Calculated properties

hydroxylated (101) face of α-cristobalite SiO$_2$ with 4.9 OH nm⁻² present as single silanols, band of the O-H stretch of hydrogen-bonded OH bonded to Si (the higher in wavenumber of 2 such; one mode per cell) at the reacting site after the step Ge-O-H* + HfCl4 → Ge-O-HfCl3* + HCl (earlier: GeCl4 binds at O-H and loses Cl as HCl, then H2O replaces the grafted group's Cl with OH, releasing HCl (three times)), A$_{cell}$ = 1.6 nm²; rev-vdW-DF2 (remark: not checked against measurements; the product may have lower forms); IR band intensity per simulation cell (electric field along the surface normal): 380 km/mol
Ru(0001), with a quarter layer of O in hcp hollows (2×2), band of the antisymmetric C-H stretch of CH3 bonded to N (the lower in wavenumber of 2 such; 2 modes per cell) at the reacting site after the step SiMe3(NMe2) → SiMe3* + NMe2*, 1.0 nm² cell; GGA-PBEsol (remark: not checked against measurements; the product may have lower forms); IR band intensity per simulation cell (electric field along the surface normal): 0.5 km/mol
clean Si(001)-2×1, band of the O-H stretch of OH bonded to Ge (one mode per cell) at the reacting site after the step H2O(g) → OH* + H* (at neighbouring atoms of two dimers in one row (bare Ge and bare Ge)), 2.4 nm² cell; GGA-PBEsol (remark: not checked against measurements; the product may have lower forms; rough, from few k-points); I$_{IR}$ per cell (in-plane, x + y): 180 km/mol
β-Si$_3$N$_4$(0001) with 6.0 NH$_2$/nm² and 6.0 NH/nm², band of the scissor of NH2 bonded to Si (one mode per cell) at the reacting site after the step N-HfCl3* + N2H4 → N-HfCl2(NHNH2)* + HCl (earlier: HfCl4 binds at N-H and loses Cl as HCl), A$_{cell}$ = 1.5 nm²; rev-vdW-DF2 (remark: not checked against measurements; the product may have lower forms); IR band intensity per simulation cell (electric field along the surface normal): 15 km/mol